1. Mo₂N₃Ta in P3̄1m, #162, neutral molybdenum vacancy (site 1 of 3), 36-atom supercell: r2SCAN (remark: doubtful: the average over energy may be far from the value at the Fermi level itself, and can even change the other way) density of states within about 0.4 eV of the Fermi level 0.344 states/eV per atom
2. Sr2Pd4SnSb3 in P-4m2: r2SCAN+D3(BJ)-ATM density of states within about 0.4 eV of the Fermi level 0.452 states/eV per atom
3. AlNbRu₂ in Fm3̄m, #225, lithium on the aluminum site, 1-in-8 replacement: r2SCAN+rVV10 density of states within about 0.4 eV of the Fermi level 0.348 states/eV per atom
4. Ba2Sb2As3P in P1: LAK density of states within about 0.4 eV of the Fermi level 0.052 states/eV per atom
5. Fe₃MnNiPd in Pm, #6: HSE12s density of states within about 0.4 eV of the Fermi level 0.258 states/eV per atom, spin polarisation near the Fermi level -20.21 %
6. Bi₅La₆Sb in C2/m, #12: rev-vdW-DF2 density of states within about 0.4 eV of the Fermi level 0.198 states/eV per atom
7. PdNi7 in R-3m, Cu substituting for Ni (site 3 of 4), 14.3% Cu: LDA (VWN) density of states within about 0.4 eV of the Fermi level 1.463 states/eV per atom, spin polarisation near the Fermi level -54.38 %, net spin moment of the cell 3.701 μB, largest spin moment on one atom 0.695 μB
8. Co2Pd3Ni3 in Cm, Ag substituting for Pd (next to 2 Co, 5 Ni and 5 Pd), 1 in 9: PBEsol density of states within about 0.4 eV of the Fermi level 1.224 states/eV per atom, spin polarisation near the Fermi level -64.39 %, net spin moment of the cell 19.11 μB, largest spin moment on one atom 1.869 μB
9. Co₅Ir in P6̄2m, #189, iron on the cobalt site (next to 9 Co and 3 Ir), 1-in-30 replacement: r2SCAN+rVV10 density of states within about 0.4 eV of the Fermi level 0.824 states/eV per atom, spin polarisation near the Fermi level -63.12 %, net spin moment of the cell 59.84 μB, largest spin moment on one atom 2.987 μB
10. In₃Ti₅ in P6₃/mcm, #193: PBEsol density of states within about 0.4 eV of the Fermi level 1.191 states/eV per atom
11. AgCu9 in Cmmm, neutral Cu vacancy (site 3 of 5), 50-atom cell: PBEsol density of states within about 0.4 eV of the Fermi level 0.287 states/eV per atom
12. AlCr₂Ga₁₁Ti₂ in Fmm2, #42: PBEsol density of states within about 0.4 eV of the Fermi level 0.405 states/eV per atom, spin polarisation near the Fermi level 4.12 %, largest spin moment on one atom 1.866 μB, energy of mixing from TiCrAl6 and TiCrGa6 in the P4/mmm structure -3.984 meV/atom